DFT results

Task: estimate the WC result for Nb₃V₃S₈ in Pm ((100) plane strained biaxially by +2.4%).
Answer: density of states within about 0.4 eV of the Fermi level 0.513 states/eV per atom

Task: estimate the PBE result for CoNi₃Si₈ in Cmmm ((001) plane strained biaxially by +2%).
Answer: density of states within about 0.4 eV of the Fermi level 0.243 states/eV per atom, energy relative to the unstrained cell 8.995 meV/atom and mean in-plane stress, positive in tension 5.364 GPa

Q: What does rev-vdW-DF2 give for ordered GeSc₂Se₁.₅Te₂.₅ in R3m?
A: The density of states within about 0.4 eV of the Fermi level is 0.227 states/eV per atom.

Task: estimate the PBEsol result for Sr₂FeOsO₆ in P4/mmm (P4/mmm ordering, 33% unlike pairs) (remark: doubtful).
Answer: density of states within about 0.4 eV of the Fermi level 0.396 states/eV per atom and largest spin moment on one atom 3.568 μB

Task: estimate the PBE+rVV10L result for ordered Ta₀.₂₅Nb₀.₇₅Se₂ in P3m1 (remark: doubtful).
Answer: density of states within about 0.4 eV of the Fermi level 0.689 states/eV per atom

Q: What does SCAN give for Nb₃AlC₂ in P6₃/mmc?
A: The density of states within about 0.4 eV of the Fermi level is 0.269 states/eV per atom.

Task: estimate the PBE result for YZr₂Ni₃Al₃ in Amm2.
Answer: density of states within about 0.4 eV of the Fermi level 0.596 states/eV per atom

Q: What does PBEsol give for MnFe₂ in C2/m (remark: doubtful)?
A: The density of states within about 0.4 eV of the Fermi level is 1.193 states/eV per atom and the largest spin moment on one atom is 1.422 μB.

Task: estimate the PW91 result for AuCuSn₂ in R3̄ ((0001) plane strained biaxially by -1%).
Answer: density of states within about 0.4 eV of the Fermi level 0.346 states/eV per atom, energy relative to the unstrained cell 1.531 meV/atom and mean in-plane stress, positive in tension -1.162 GPa

Q: What does LDA give for As₂Sr₂CaCu₂O₈ in I4/mmm?
A: The density of states within about 0.4 eV of the Fermi level is 0.179 states/eV per atom.

Q: What does PBEsol give for V₃W₄N₇ in P3m1 (uniaxial strain ∥ [0001]: -0.8%)?
A: The density of states within about 0.4 eV of the Fermi level is 0.417 states/eV per atom, the energy relative to the unstrained cell is 1.455 meV/atom and the uniaxial stress, positive in tension is -5.989 GPa.

Q: What does PBEsol give for ordered Hg₀.₂₅Zn₀.₇₅Ba₀.₅Ca₀.₅O₂ in P4/mmm (uniaxial [100] strain of +1.6%, laterally clamped)?
A: The density of states within about 0.4 eV of the Fermi level is 0.125 states/eV per atom, the energy relative to the unstrained cell is 1.533 meV/atom and the uniaxial stress, positive in tension is 2.428 GPa.